Calculated properties

| compound | symmetry | system | method | result |
|---|---|---|---|---|
| Cs2SbF6 | Fm-3m | - | r2SCAN | isotropic shear modulus μ (Hill approximation) 5.34 GPa; isotropic Young's modulus in the Voigt–Reuss–Hill (VRH) scheme 14.33 GPa; C11 21.92 GPa; C12 11.72 GPa; C44 5.50 GPa; ν (Hill average) 0.342 |
| rhombohedral AgCu4Pt2Ru | R-3m | (11-20) in-plane biaxial strain of +1.5% | PET-OMat-S (machine-learned potential) | E_strained − E_unstrained 5.206 meV per atom; average in-plane stress (σ_xx + σ_yy)/2 (tensile > 0) 3.892 GPa |